According to GGA-PBEsol, NbW<sub>3</sub> in Cmmm, #65 has an isotropic aggregate V<sub>S</sub> of 2.797 km s⁻¹ and a Debye temperature from elastic constants of 368.7 K.
According to PET-OMat-S (machine-learned potential), Hf<sub>4</sub>Zr<sub>2</sub>C<sub>5</sub>N in Cm, #8 has an isotropic aggregate V<sub>S</sub> of 4.009 km s⁻¹ and a Debye temperature from elastic constants of 566.9 K.